Compound & System & Functional & Remark & Result \\
\hline
Cl-terminated Si(001)-(2×1) with one subsurface C atom directly below the reaction site & reaction H(g) + Cl* → HCl(g) (abstraction by a radical) at a surface Si atom, 2.36 nm² supercell & r2SCAN+rVV10 & - & H-Cl distance at the transition state (a bond that the reaction forms) 1.66 Å; Si-Cl distance at the transition state (a bond that the reaction breaks) 2.22 Å; lower bound on the transition state's imaginary frequency 682 cm-1 \\
non-crystalline InGaZnO$_4$ with 6.9 surface OH per nm² & reaction O-H* + O-SiHCl2* → (O)2SiHCl* + HCl (later ligand exchange; following O-H* + SiHCl3 → O-SiHCl2* + HCl; the grafted Si is bonded to one O of the surface), 1.16 nm² supercell & r2SCAN+rVV10 & one patch of a glass that a learned potential made; the saddle covers only part of the step & H-Cl distance at the transition state (a bond that the reaction forms) 2.31 Å; Si-O distance at the transition state (a bond that the reaction forms) 2.05 Å; O-H distance at the transition state (a bond that the reaction breaks) 0.96 Å; Si-Cl distance at the transition state (a bond that the reaction breaks) 2.13 Å; lower bound on the transition state's imaginary frequency 37 cm-1 \\